DFT results

r2SCAN on r2SCAN+rVV10 geometries run on adsorbate-free Ir(111), adsorbed product of the step NH3 → NH2* + H* (NH3 dissociates at a bond to H), coverage 0.98 × 10¹⁴ cm⁻² (remark: the product may have lower forms) finished: electron work function (EWF) with adsorbate = 4.98 eV
HSE06 on r2SCAN geometries run on amorphous In-Ga-Zn oxide (In:Ga:Zn = 5:1:6), H atom (neighbours In at 1.85 Å (which has 4 O), Zn at 1.87 Å (4 O); nearest O at 2.67 and 2.73 Å) at an O vacancy holding one H (charge -1; as H on metal; the missing O was bonded to 1 In, 1 Ga and 2 Zn; nearest metals Zn at 2.0 Å, In at 2.1 Å, Zn at 2.3 Å, Ga at 2.4 Å and Zn at 2.9 Å) (remark: such values missed their lab check, which had only other elements; a learned potential made the glass; it may ionize in a larger cell; metals trap two of the electrons, and in HSE06 such forms are almost never as stable as charge +1) finished: ²H quadrupolar coupling constant (C_Q) = 0.037 MHz, EFG asymmetry parameter η = 0.76